Calculated properties

Sc3ZrSn2 (Cmmm) by DFT (r2SCAN) -> ⟨q_Bader⟩(Sc) 1.25 e, ⟨q_Bader⟩(Zr) 0.09 e, ⟨q_Bader⟩(Sn) -1.92 e
TiTaZn (Cmme) by DFT (r2SCAN) -> ⟨q_Bader⟩(Ti) 0.87 e, ⟨q_Bader⟩(Ta) -0.39 e, ⟨q_Bader⟩(Zn) -0.47 e
C14H8CuN8 (Cc) by r2SCAN+rVV10 -> ⟨q_Bader⟩(Cu) 1.22 e, ⟨q_Bader⟩(C) 0.65 e, ⟨q_Bader⟩(N) -1.41 e, ⟨q_Bader⟩(H) 0.11 e
Fr4ZnAs2 (R-3m) by r2SCAN+rVV10 -> ⟨q_Bader⟩(Fr) 0.68 e, ⟨q_Bader⟩(Zn) 0.06 e, ⟨q_Bader⟩(As) -1.40 e
NaBaBS3 (C2/m) by DFT (r2SCAN) -> ⟨q_Bader⟩(Na) 0.86 e, ⟨q_Bader⟩(Ba) 1.54 e, ⟨q_Bader⟩(B) 1.77 e, ⟨q_Bader⟩(S) -1.39 e
BaZn2F6 (C2/m) by DFT (r2SCAN) -> ⟨q_Bader⟩(Ba) 1.75 e, ⟨q_Bader⟩(Zn) 1.51 e, ⟨q_Bader⟩(F) -0.80 e
CaAgPdF6 (C2/c) by DFT (r2SCAN) -> ⟨q_Bader⟩(Ag) 0.91 e, ⟨q_Bader⟩(Ca) 1.69 e, ⟨q_Bader⟩(Pd) 1.54 e, ⟨q_Bader⟩(F) -0.69 e
SbNS2Cl8 (P2_1/c) by r2SCAN+rVV10 -> ⟨q_Bader⟩(Sb) 2.36 e, ⟨q_Bader⟩(N) -1.55 e, ⟨q_Bader⟩(S) 1.32 e, ⟨q_Bader⟩(Cl) -0.43 e
Ag2O3 (Fdd2) by DFT (r2SCAN) -> ⟨q_Bader⟩(Ag) 1.24 e, ⟨q_Bader⟩(O) -0.83 e
FrZn4P3 (P4/mmm) by DFT (r2SCAN) -> ⟨q_Bader⟩(Fr) 0.78 e, ⟨q_Bader⟩(Zn) 0.65 e, ⟨q_Bader⟩(P) -1.13 e
TaNbMoMn (F-43m) by DFT (r2SCAN) -> ⟨q_Bader⟩(Ta) 0.53 e, ⟨q_Bader⟩(Nb) 0.71 e, ⟨q_Bader⟩(Mo) -0.72 e, ⟨q_Bader⟩(Mn) -0.52 e
TiTaGaC (P6_3mc) by DFT (r2SCAN) -> ⟨q_Bader⟩(Ti) 1.51 e, ⟨q_Bader⟩(Ta) 1.32 e, ⟨q_Bader⟩(Ga) -0.81 e, ⟨q_Bader⟩(C) -2.03 e
Y2Pt3In5 (Cmc21) by DFT (r2SCAN) -> ⟨q_Bader⟩(Y) 1.73 e, ⟨q_Bader⟩(Pt) -1.64 e, ⟨q_Bader⟩(In) 0.29 e
YPd4Si (Cmmm) by DFT (r2SCAN) -> ⟨q_Bader⟩(Y) 1.86 e, ⟨q_Bader⟩(Pd) -0.57 e, ⟨q_Bader⟩(Si) 0.43 e
Sr2Pt4Bi3Sb (P-4m2) by r2SCAN+rVV10 -> ⟨q_Bader⟩(Sr) 1.46 e, ⟨q_Bader⟩(Pt) -1.04 e, ⟨q_Bader⟩(Bi) 0.34 e, ⟨q_Bader⟩(Sb) 0.22 e
BaSr5Bi4 (C2/m) by r2SCAN+rVV10 -> ⟨q_Bader⟩(Ba) 1.21 e, ⟨q_Bader⟩(Sr) 1.35 e, ⟨q_Bader⟩(Bi) -1.99 e
ScTe2 (C2/m) by r2SCAN+rVV10 -> ⟨q_Bader⟩(Sc) 1.62 e, ⟨q_Bader⟩(Te) -0.81 e
BaGeF6 (R-3) by DFT (r2SCAN) -> ⟨q_Bader⟩(Ba) 1.79 e, ⟨q_Bader⟩(Ge) 2.80 e, ⟨q_Bader⟩(F) -0.77 e
Ag8AuZn2 (C2/m) by DFT (r2SCAN) -> ⟨q_Bader⟩(Ag) -0.04 e, ⟨q_Bader⟩(Au) -0.52 e, ⟨q_Bader⟩(Zn) 0.40 e
C15H16ClN3O4 (P-1) by r2SCAN+rVV10 -> ⟨q_Bader⟩(C) 0.19 e, ⟨q_Bader⟩(H) 0.13 e, ⟨q_Bader⟩(O) -1.05 e, ⟨q_Bader⟩(N) -1.32 e, ⟨q_Bader⟩(Cl) 3.30 e
La2MnFe2 (C2/m) by DFT (r2SCAN) -> ⟨q_Bader⟩(La) 0.99 e, ⟨q_Bader⟩(Mn) -0.29 e, ⟨q_Bader⟩(Fe) -0.85 e
MgGa8Al2 (P-1) by DFT (r2SCAN) -> ⟨q_Bader⟩(Mg) 1.57 e, ⟨q_Bader⟩(Ga) -0.34 e, ⟨q_Bader⟩(Al) 0.59 e
MgMnAu2 (P4/mmm) by DFT (r2SCAN) -> ⟨q_Bader⟩(Mg) 1.63 e, ⟨q_Bader⟩(Mn) 0.93 e, ⟨q_Bader⟩(Au) -1.28 e
CuBC4N4 (P-43m) by DFT (r2SCAN) -> ⟨q_Bader⟩(Cu) 0.95 e, ⟨q_Bader⟩(B) 2.14 e, ⟨q_Bader⟩(C) 0.59 e, ⟨q_Bader⟩(N) -1.36 e